{"formula": "F-terminated monoclinic HfO₂(001) (7.6 bridging F/nm²)", "case": "surface Hf atom (bonded to 4 O and 2 F, and to O of the adsorbate; 1.1 Å below the adsorbate-free surface's top heavy atom) beside intact adsorbed CO2, surface coverage 0.95 nm⁻²", "xc": "r2SCAN on r2SCAN+rVV10 geometries", "remark": "one of several forms of this termination; the surface is metastable, as it has a lower form", "net Bader charge of the hafnium atom in the ground state [e]": 2.66, "final-state Bader charge of Hf, including the core-hole charge [e]": 2.84}
{"formula": "bond-switching model of amorphous SiO₂ at normal density", "case": "one Xe atom, most favorable site in one cell, center to nearest glass atom 3.22 Å before insertion, shortest contact after insertion 3.28 Å for Xe–O, no thermal motion", "xc": "r2SCAN+rVV10", "remark": "the glass is a bond-switching model", "highest harmonic normal-mode frequency of the gas species with the glass network fixed [cm-1]": 60, "2nd highest harmonic frequency of the guest (host atoms fixed) [cm-1]": 30, "3rd highest harmonic frequency from the guest-only partial Hessian [cm-1]": 30}
{"formula": "hydroxylated β-Ga₂O₃(010) surface (5.8 terminal OH nm⁻², 5.8 bridging OH nm⁻²)", "case": "reaction O-H* + AlMe3 → O-AlMe2* + CH4 (first ligand exchange), 1.37 nm² surface cell", "xc": "rev-vdW-DF2//r2SCAN+rVV10", "remark": "not checked against measurements", "adsorption energy before reaction (negative if bound) [eV]": -1.31, "reaction energy after desorption of the gaseous product, relative to the separated reactants [eV]": -2.79, "E_rxn at the most stable site found (separated products vs. separated reactants) [eV]": -2.86, "reaction energy ΔE, separated reactants → adsorbed products (before desorption) [eV]": -2.94, "energy needed to release the adsorbed product into the gas phase [eV]": 0.15}
{"formula": "amorphous In-Ga-Zn oxide (In:Ga:Zn = 3:1:2)", "case": "O atom (neighbours Zn at 1.97 Å (which has 4 O), In at 2.10 Å (6 O), In at 2.19 Å (4 O), In at 2.42 Å (7 O); 3.58 Å from the defect) at an O vacancy (charge 0; the missing O was bonded to 3 In and 1 Ga; nearest metals In at 1.9 Å, In at 2.1 Å, In at 2.3 Å, Ga at 2.9 Å and Zn at 3.3 Å)", "xc": "r2SCAN with half a core hole", "remark": "such values missed their lab check; a learned potential made the glass", "defect-induced shift of the same atom's O K-edge onset [eV]": 0.16, "ΔE_centroid (O K-edge XAS, relative to the same atom without the defect) [eV]": 0.17}